ordered Hf0.5Zr0.5O2 (space group P2_1/m, monoclinic), +2.4% (010) biaxial strain; PET-OMat-S (machine-learned potential); energy relative to the unstrained cell 9.503 meV/atom; mean in-plane stress, positive in tension 5.124 GPa
GaAlAsBi (space group Pmm2, orthorhombic), +2% [001] uniaxial strain; PET-OMAD-S (machine-learned potential); energy relative to the unstrained cell 1.413 meV/atom; uniaxial stress, positive in tension 0.881 GPa
CrY2CaO6 (space group R-3, rhombohedral), -2% (0001) biaxial strain; PET-OMat-S (machine-learned potential); energy relative to the unstrained cell 10.82 meV/atom; mean in-plane stress, positive in tension -6.846 GPa
Al4AuNdGe2 (space group R-3m, rhombohedral), -1% (10-10) biaxial strain; PET-OMat-S (machine-learned potential); energy relative to the unstrained cell 1.674 meV/atom; mean in-plane stress, positive in tension -1.330 GPa
TaNbN2 (space group P-6m2), +1% biaxial strain in the (11-20) plane; PET-MAD-S 1.6 (machine-learned potential); energy relative to the unstrained cell 3.428 meV/atom; mean in-plane stress, positive in tension 5.103 GPa
FeMnTe2 (space group P-3m1, trigonal), -1% [0001] uniaxial strain; CHGNet 0.3.0 (machine-learned potential); energy relative to the unstrained cell 0.294 meV/atom; uniaxial stress, positive in tension -0.446 GPa
CuPt-ordered Ga0.5Al0.5As, -3% [0001] uniaxial strain; GFN1-xTB (tight binding); energy relative to the unstrained cell 6.106 meV/atom; uniaxial stress, positive in tension -2.846 GPa
α-quartz SiO2, +1% [11-20] uniaxial strain; non-SCC DFTB (tight binding); energy relative to the unstrained cell 0.241 meV/atom; uniaxial stress, positive in tension 0.632 GPa
In6GaTe6Se (space group R3m), -1% biaxial strain in the (0001) plane; PBEsol (remark: doubtful); energy relative to the unstrained cell 1.204 meV/atom
ordered PtSn0.5Si0.5 (space group Pmn2_1, orthorhombic), -1% (001) biaxial strain; PET-OMAD-S (machine-learned potential); energy relative to the unstrained cell 2.254 meV/atom; mean in-plane stress, positive in tension -2.159 GPa
ordered Ta0.25Nb0.75P (space group C2, monoclinic), +1.5% (010) biaxial strain; PET-OMAD-S (machine-learned potential); energy relative to the unstrained cell 6.983 meV/atom; mean in-plane stress, positive in tension 4.880 GPa
Ti6BSi2 (space group P-62m, hexagonal), shear strain of +1.5% between the [1-100] and [0001] directions; PET-OMAD-S (machine-learned potential); energy relative to the unstrained cell 1.077 meV/atom; shear stress 1.599 GPa
Al2CuRh (space group P4mm, tetragonal), +1% (001) biaxial strain; PET-MAD-S 1.6 (machine-learned potential); energy relative to the unstrained cell 1.800 meV/atom; mean in-plane stress, positive in tension 2.137 GPa
Ca3Mn2O7 (space group Cmcm), -3.6% biaxial strain in the (001) plane; MACE-MPA-0 (machine-learned potential); energy relative to the unstrained cell 28.16 meV/atom; mean in-plane stress, positive in tension -11.45 GPa
NiAl6 (space group R-3m), -3.6% biaxial strain in the (0001) plane; EAM (force field); energy relative to the unstrained cell 22.01 meV/atom; mean in-plane stress, positive in tension -7.387 GPa
SnHf3O8 (space group Amm2, orthorhombic), +1.5% [001] uniaxial strain; PET-OMat-S (machine-learned potential); energy relative to the unstrained cell 1.698 meV/atom; uniaxial stress, positive in tension 3.066 GPa
zinc-blende GaSb (space group F-43m), +4.5% biaxial strain in the (001) plane; MACE-MPA-0 (machine-learned potential); energy relative to the unstrained cell 22.70 meV/atom; mean in-plane stress, positive in tension 2.619 GPa
Cu2O (space group Pn-3m), +3% biaxial strain in the (111) plane, other dimensions held; rigid-ion Morse (force field); energy relative to the unstrained cell 15.68 meV/atom; mean in-plane stress, positive in tension 5.964 GPa
TiAl2O5 (space group Cmc2_1, orthorhombic), +2% [010] uniaxial strain; PET-MAD-S 1.6 (machine-learned potential); energy relative to the unstrained cell 3.617 meV/atom; uniaxial stress, positive in tension 5.584 GPa
MoKS2 (space group P-1, triclinic), -2% [100] uniaxial strain; SevenNet-l3i5 (machine-learned potential) (remark: doubtful); energy relative to the unstrained cell 2.020 meV/atom; uniaxial stress, positive in tension -1.550 GPa
ordered Hf0.25Zr0.75O2 (space group Pmm2, orthorhombic), +2.4% [001] uniaxial strain; PET-OMAD-S+D3(BJ) (machine-learned potential); energy relative to the unstrained cell 5.746 meV/atom; uniaxial stress, positive in tension 6.706 GPa
10H-SiC (space group P3m1, trigonal), under uniaxial strain of +3.6% in the [1-100] direction, other dimensions fixed; GFN1-xTB (tight binding); energy relative to the unstrained cell 17.37 meV/atom; uniaxial stress, positive in tension 13.36 GPa
CuZr (space group Cm), -1% biaxial strain in the (010) plane; PET-OMAD-S (machine-learned potential); energy relative to the unstrained cell 1.310 meV/atom; mean in-plane stress, positive in tension -1.289 GPa
PbO, isolated sheet, uniaxial strain εyy = +6%, y in-plane and ⊥ shortest lattice vector; PBEsol; energy relative to the unstrained cell -0.142 meV/atom; uniaxial stress, positive in tension 0.086 N/m